{"compound": "a-SiOₓ (x = 1.5, Si44O66 model)", "system": "one H2O molecule, lowest-energy site in one cell, centered 2.77 Å from the nearest atom of the pristine glass, shortest contact H–O 1.92 Å", "method": "rev-vdW-DF2 on r2SCAN+rVV10 geometries", "remark": "not checked against measurements; the glass is a bond-switching model", "solution energy (from the free gas, negative if bound) [eV]": -0.59}
{"compound": "fourth transition state in the aqueous cleavage of the Si-Ge bond of SiH(GeH3)F-GeH3 (a cluster model of SiGe) by F⁻", "system": "3 further explicit waters, etchant at 1 mol/L, associative path; at this point: H transfer", "method": "B3LYP-D4/C-PCM", "Si-Ge distance (bond to the leaving group) [Å]": 4.275, "magnitude of the imaginary frequency [cm-1]": 1165}
{"compound": "reactant complex of the gas-phase protolysis MoH2Cp2 + HCOOH → MoH(HCOO)Cp2 + H2", "system": "spin multiplicity 1", "method": "ωB97X-D3(BJ)", "entropy at 298 K and 1 bar relative to the separated reactants [J/(mol K)]": -151.4, "total Hirshfeld charge on the first reactant's atoms [e]": 0.08}
{"compound": "Cl interstitial in amorphous InGaZnO4 (cooling rate 3 K/ps)", "system": "Fermi energy at EC, chemical potential set by ½Cl2", "method": "DD-PBE0", "remark": "a learned potential made the glass; not checked against measurements", "standard deviation over sites of the formation energy (charge -1) [eV]": 0.35}
{"compound": "gas-phase electron-impact dissociative ionization AsH2(OH) + e⁻ → OH⁺ + AsH2 + 2e⁻", "method": "PBE0-D3(BJ)//ωB97X-D3(BJ)", "remark": "not checked against measurements", "thermochemical threshold energy at 0 K [eV]": 16.12}
{"compound": "gas-phase reaction [Ga(OtBu)3]2 → 2 Ga(OtBu)3", "method": "a collision-limit estimate on PBE0-D3(BJ)", "remark": "not checked against measurements", "log10 of an upper bound on the high-pressure rate constant in s⁻¹ (200 °C)": -0.8, "log10 of an upper bound on the high-pressure rate constant in s⁻¹ (300 °C)": 2.9, "log10 of an upper bound on the high-pressure rate constant in s⁻¹ (400 °C)": 5.5}
{"compound": "B1 MgO", "system": "(001) film coherently strained to NbN, space group I4/mmm", "method": "DD-PBE0 on r2SCAN+rVV10 geometries", "remark": "not checked against measurements", "computed band gap [eV]": 7.1}
{"compound": "As2Se3", "space_group": "C2/m, #12", "system": "Cr interstitial (Cr_i)", "method": "r2SCAN+rVV10", "remark": "a lower state may be missing", "unpaired electrons (charge +3)": 3, "unpaired electrons (charge +2)": 4, "unpaired electrons (charge -1)": 3, "local moment on the Cr atom (charge +3, in its PAW sphere) [μB]": 2.90, "local moment on the Cr atom (charge +2, in its PAW sphere) [μB]": 3.32, "local moment on the Cr atom (charge -1, in its PAW sphere) [μB]": 2.85}
{"compound": "a-In–Ga–Zn–O with cation ratio In:Ga:Zn = 3:1:2", "system": "O atom (bonded to 2 In and 1 Ga; 2.56 Å from the defect) at an O vacancy holding two H (charge +2; as one H on metal and a hydroxyl; the missing O was bonded to 2 In, 1 Ga and 1 Zn; nearest metals In at 2.0 Å, In at 2.2 Å, Ga at 2.2 Å, Zn at 2.9 Å and Ga at 3.4 Å)", "method": "HSE06 on r2SCAN geometries", "remark": "such values missed their lab check; a learned potential made the glass", "quadrupole coupling C_Q of ¹⁷O [MHz]": 5.72}
{"compound": "AlRu", "space_group": "Pm-3m, #221", "system": "Ni-for-Al substitution (Ni_Al)", "method": "r2SCAN", "remark": "not checked against measurements", "solution energy (against bulk Ni and bulk Al) [eV]": 1.95}
{"compound": "CsCl-type OsSi", "method": "RPBE", "remark": "not checked against measurements", "electron-phonon coupling constant λ": 0.201, "transport electron-phonon coupling constant λ_tr": 0.184, "logarithmic average phonon energy ω_log [meV]": 15.1}
{"compound": "(10-12) symmetric tilt boundary about the [1-210] axis in hexagonal close-packed Ru", "method": "PBEsol", "remark": "not checked against measurements", "work of separation [J/m²]": 6.12}
{"compound": "TaH3 adsorbed on Si-terminated TaSi2(10-12)", "method": "rev-vdW-DF2", "remark": "the surface itself rearranges", "shortest bond from adsorbate Ta to surface Si [Å]": 2.53, "shortest bond from adsorbate Ta to surface Ta [Å]": 2.78, "shortest bond from adsorbate H to surface Ta [Å]": 1.92, "longest Ta-H bond length within the adsorbate [Å]": 2.10}
{"compound": "(110) face of rhodium with one magnesium atom incorporated substitutionally in its first atomic layer", "method": "rev-vdW-DF2", "remark": "this method missed its lab check on pure metals", "substitution energy (Mg taken from solid Mg, Rh returned to solid Rh) [eV]": -1.92, "segregation energy (from the like site 5.2 Å deep, negative if this site is favored) [eV]": -1.13}
{"compound": "Er-doped orthorhombic Pbcn HfO2 with 6.25% of cation sites doped and charge-compensating O vacancies on 1.56% of O sites", "system": "fully relaxed Hf30Er2O63 supercell, one special quasi-random structure", "method": "r2SCAN+rVV10", "remark": "not checked against measurements", "shortest edge of the pseudocubic cell [Å]": 4.954, "middle edge of the pseudocubic cell [Å]": 5.201, "longest edge of the pseudocubic cell [Å]": 5.653}
{"compound": "magnesium-doped wurtzite ZnO (66.7% of cation sites)", "system": "(0001) thin film under +2% biaxial strain, one quasirandom Mg32Zn16O48 supercell", "method": "LDA", "remark": "not checked against measurements", "electromechanical coupling kt² [%]": 44.3}
{"compound": "Cu(111) (clean) vs. a-SiO2 (4.1 OH nm⁻²)", "system": "initial uptake of HfCl4 after the inhibitor (dimethylamino)trimethylsilane (100 Pa; a layer with a one-molecule gap in each cell wherever it stays), 10 Pa precursor partial pressure", "method": "transition-state theory on optB88-vdW//r2SCAN+rVV10 (no better than guessing on published processes)", "remark": "r2SCAN+rVV10 missed its lab check on sticking probabilities; first steps on ideal surfaces, not a film's selectivity; one patch of a glass that a learned potential made; the limits are for a further step that takes 1 s or no time; the slab has a lower form; this approach missed its lab check on selectivity; uptake on SiO2 may be too high", "lower limit of log10 of the uptake rate on Cu(111) over that on SiO2 (150 °C)": -7.7, "lower limit of log10 of the uptake rate on Cu(111) over that on SiO2 (250 °C)": -8.6, "upper limit of log10 of the uptake rate on Cu(111) over that on SiO2 (150 °C)": 0.4, "upper limit of log10 of the uptake rate on Cu(111) over that on SiO2 (250 °C)": 1.0}
{"compound": "polar o-phase (Pca21) HfO2 (001) film with 6 layers of metal ions and vacuum on both sides", "system": "polar axis c, with 2 × (O added as a peroxide) on each face per 26 Å² cell, faces named by its polarization as cut", "method": "r2SCAN+rVV10", "remark": "not checked against measurements; the film left that phase as it relaxed, and what it became depends on the search", "effective coordination number in cation layer 1 (counted from the polarization's positive face)": 6.6, "effective coordination number in cation layer 2 (counted from the polarization's positive face)": 6.5, "effective coordination number in cation layer 3 (counted from the polarization's positive face)": 6.6, "effective coordination number in cation layer 4 (counted from the polarization's positive face)": 6.6, "effective coordination number in cation layer 5 (counted from the polarization's positive face)": 6.5, "effective coordination number in cation layer 6 (counted from the polarization's positive face)": 6.6}
{"compound": "the reaction Ir(Cp)* + O* → Ir* + cyclo[CH(O)CHCHCHCH]* on Ir(211)", "method": "harmonic transition-state theory on rev-vdW-DF2", "remark": "this method missed its lab check on barriers; the saddle is only one stage's, and another may be higher; a much lower path may exist; DFT didn't follow the whole path", "log10 of the forward rate constant in s⁻¹ (200 °C, per site at unit coverages)": -11.1, "log10 of the forward rate constant in s⁻¹ (300 °C, per site at unit coverages)": -7.0, "log10 of the forward rate constant in s⁻¹ (400 °C, per site at unit coverages)": -4.1, "log10 of the backward rate constant in s⁻¹ (300 °C, per site at unit coverages)": 1.8}
{"compound": "Br-adsorbed Ag(100) (θ = 3.0 Br/nm², initially adsorbate-free surface)", "system": "removal of one surface atom as AgBr(g), 1.33 nm² supercell", "method": "RPBE//r2SCAN+rVV10", "remark": "not checked against measurements; an upper bound", "removal energy (at the easiest site found, with any ligands taken from the surface) [eV]": 1.99}
{"compound": "OH-terminated amorphous SiO2 (4.1 OH nm⁻²)", "system": "reaction C2H2N3* + H* → triazole at a full inhibitor layer of 1,2,4-triazole (bound by triazole + OH* → C2H2N3* + H2O; 3.4 per nm²), surface cell area 1.45 nm²", "method": "transition-state theory on HSE06-D3(BJ)//r2SCAN+rVV10", "remark": "r2SCAN+rVV10 missed its lab check on layers' densities and losses; a lower path may exist; one patch of a glass that a learned potential made; the adsorbed product is no minimum; the loss may only thin the layer; the products lie above the transition state; the slab has a lower form", "log10 of the net rate per site in s⁻¹, ignoring competing reactions (150 °C)": -4.9, "log10 of the net rate per site in s⁻¹, ignoring competing reactions (250 °C)": -0.6, "log10 of the net rate per site in s⁻¹, ignoring competing reactions (350 °C)": 2.3, "log10 of the net rate per site in s⁻¹, ignoring competing reactions (450 °C)": 4.4}
{"compound": "absorbed moisture (a single H2O, molecular or as two -OH groups) in amorphous indium-gallium-zinc oxide with a metal atom ratio of 1:4:1", "system": "at a site beside a void where it rests at charge 0 as a whole molecule, with O bonded to In at 2.31 Å, Fermi level at the conduction band minimum, against water vapour", "method": "HSE06 (relaxed in HSE06)", "remark": "a learned potential made the glass; not checked against measurements, and a related check on crystals missed; without dispersion; one site in one model", "formation energy (charge 0) [eV]": -0.02}
{"compound": "splitting of chemisorbed Al(C2H5)Br into adsorbed Al(C2H5) and a bromine adatom on Al-terminated Al3Ta(110)", "method": "optB88-vdW//rev-vdW-DF2", "remark": "the same calculation in rev-vdW-DF2 missed its lab check; the saddle has no imaginary mode on a rigid slab", "activation barrier from the adsorbed reactant [eV]": 0.42}
{"compound": "polar orthorhombic HfO2 (space group 29) with cation-site La at 6.25% and compensating O vacancies on 1.56% of the O sublattice", "system": "Hf30La2O63 SQS (one configuration), (111) film, in-plane strain -2% biaxial, single domain, long axis labelled 1, polarization axis labelled 3 with its sense taken from the fluorite parent", "method": "LDA", "remark": "not checked against measurements", "elastic constant C44 [GPa]": 93, "elastic constant C55 [GPa]": 92, "elastic constant C66 [GPa]": 128}